We ran HSE06 on an Al interstitial defect in zircon (ZrSiO4) (remark: this charge state isn't settled) and found that its shortest Al–O bond length, q = +3 is 1.82 angstrom, its shortest Al–O bond length, q = +1 is 1.69 angstrom, its shortest Al–O bond length, q = 0 is 1.70 angstrom, its shortest Al–O bond length, q = -1 is 1.71 angstrom and its shortest Al–O bond length, q = -3 is 1.83 angstrom. When Al substituting for Sn in Zn2SnO4 (P4122) is calculated with r²SCAN, the shortest Al–O bond length, q = +1 is 1.85 angstrom, the off-center displacement of Al (charge state +1) is 0.27 angstrom, the shortest Al–O bond length, q = 0 is 1.91 angstrom, the off-center displacement of Al (charge state 0) is 0.07 angstrom, the shortest Al–O bond length, q = -1 is 1.89 angstrom and the off-center displacement of Al (charge state -1) is 0.02 angstrom.